The reaction Ta-O + HCl → Ta-Cl + H-O of one molecule with one Ta-O bond in a-Ta2O5 (clean site, no molecule yet, reactive Ta–O bond of 1.92 Å, one chosen for a low product, attacked Ta bound to 5 O, leaving O bound to 2 Ta, angle 132° to the bond) was studied in r2SCAN+rVV10 (remark: a learned potential made the glass), where its Bader effective charge of the Ta being attacked equals 2.96 e and its q_Bader(leaving O) equals -1.17 e.
Within r2SCAN+rVV10, the reaction Ta-N + CH3OH → Ta-OCH3 + H-N of one molecule with one Ta-N bond in a-Ta3N5 (product side, one reacting bond of 1.98 Å picked for a low-energy TS, attacked Ta centre bearing 5 N, departing N bearing 3 Ta at 95° and 159° to the reacting bond) (remark: a learned potential made the glass; the attacked bond doesn't fully break) is found to have a Bader effective charge of the Ta being attacked of 2.65 e, a q_Bader(leaving N) of -1.54 e, a Bader charge on the O atom of the molecule of -1.21 e and a partial charge (Bader) on the transferred H of 0.44 e.